According to AM05, a Ni dopant on a Co site (Ni(Co)) (3-fold site) in CoAg (P-3m1, No. 164) (doped with 25% nickel) has a DOS within ~0.4 eV of EF of 1.068 states/eV per atom, a spin polarization near EF of -70.33 %, a total spin moment per cell of 5.835 μB and a largest single-site spin moment (m_max) of 1.783 μB.